bare Cu(111), reaction Mo(MeCp)(CO)2(NO) → C8H6MoNO3* + H* (by C-H scission; Mo(MeCp)(CO)2(NO) = dicarbonyl(methylcyclopentadienyl)(nitrosyl)molybdenum), 0.88 nm² cell by r2SCAN+rVV10 => Bader charge on the reacting Cu atom in the transition state 0.18 e, Bader charge on the reacting C atom in the transition state -0.33 e, Bader charge on the reacting H atom in the transition state -0.10 e